| Crystal | Space group | Case | Theory | Remark | Result | experiment |
|---|---|---|---|---|---|---|
| ordered K₀.₅Li₀.₅OsO₃ | R3 | - | r2SCAN | - | computed direct gap Eg^dir 0.16 eV | - |
| NbLu₂LiO₆ | Pmn2₁ | no spin | r2SCAN | - | density ρ 7.10 g cm⁻³; cohesive energy per atom 6.70 eV atom⁻¹ | - |
| Li₂SiN₂ | P2₁2₁2₁ | - | HSE06 | - | computed direct gap Eg^dir 4.94 eV | - |
| La₄O₈S₂ | C2 | - | r2SCAN | - | enthalpy of formation -3.08 eV atom⁻¹ | - |
| thorium dioxide (ThO₂) | P4₂/mnm | - | r2SCAN | - | enthalpy of formation -3.96 eV atom⁻¹ | ThO2 (fluorite, Fm-3m): formation enthalpy = -1226.4 kJ/mol (298 K, combustion calorimetry) |
| Ag₂RbPS₄ | I4̄2m | - | HSEsol | - | computed band gap Eg 2.29 eV | - |
| lead indium tantalate (Pb₂InTaO₆) | R3 | - | r2SCANh | - | net spin moment 0.00 Bohr magnetons per atom | - |
| Fr3AlCl6 | P21/c | - | r2SCAN+rVV10 | - | net spin moment 0.00 Bohr magnetons per atom | - |
| RbOsCl6 | R-3 | - | r2SCANh | - | enthalpy of formation -1.10 eV atom⁻¹ | - |
| PdNiAs | P6̄2m | - | r2SCAN | - | net spin moment 0.00 Bohr magnetons per atom | - |
| Ti2CS | P63/mmc | - | r2SCAN | - | net spin moment 0.00 Bohr magnetons per atom | - |
| ThRaBr₆ | P3̄1c | - | r2SCAN+rVV10 | - | enthalpy of formation -2.09 eV atom⁻¹ | - |
| copper thiophosphate (Cu₃PS₄) | I4̄2m | - | r2SCAN | - | first-step O₂ uptake by mass 12.6 % | - |
| RhLiSiO₄ | Imma | compare: mixture | RPBE against the same mixture | - | energy above the competing-phase mixture (RPBE) 51 meV atom⁻¹ | - |
| CuRbF₄ | I4/mcm | - | HSE06 | - | computed band gap Eg 3.43 eV | - |
| SnCu₅Sm | Pnma | - | r2SCAN | 4f moments left out | net spin moment 0.00 Bohr magnetons per atom | - |
| TiYKS₄ | Pmma | - | the learned potential PET-MAD, at its own relaxed structure and not DFT's | - | volume V from ML-potential-only geometry optimization 26.77 Å3/atom; ML-potential formation energy at its own relaxed geometry -1.857 eV atom⁻¹; energy relative to competing phases after MLIP-only relaxation 52 meV atom⁻¹ | - |
| NaIr(SO4)2 | C2/m | - | r2SCAN | - | volume 12.2 Å3/atom | - |
| Pt₂CoO₆ | P4₂/mnm | - | r2SCAN+U | - | G-modulus 92 GPa; Young's modulus of elasticity 244 GPa | - |
| MnOHF | Pmn2₁ | - | r2SCAN+U | - | largest altermagnetic band splitting 0.18 eV; average altermagnetic spin splitting 0.039 eV; energy of the lowest non-altermagnetic order relative to the lowest altermagnetic order 6.7 meV per magnetic atom | - |
| calcium hexafluorotitanate (CaTiF₆) | Fm3̄m | - | PBE | - | density ρ 2.33 g cm⁻³; energy above the convex hull of competing phases -64 meV atom⁻¹; cohesive energy per atom 5.42 eV atom⁻¹ | - |
| CoLu₆I₁₂ | R3̄ | - | r2SCAN+U+rVV10 | - | volume 35.5 Å3/atom | - |
| LaCe3N | Pm-3m | - | PBE | - | volume 24.5 Å3/atom | - |
| CoMn₃Sb₂Te₂ | P2/m | - | r2SCAN+rVV10 | - | enthalpy of formation -0.23 eV atom⁻¹ | - |